Simulation summary

PtCa₃Si₃ [C2/m] by DFT-r2SCAN => N(E_F) 0.29 per eV per atom
Bi₂Pd₉Mn [P4/mmm] by DFT-r2SCAN => N(E_F) 0.23 per eV per atom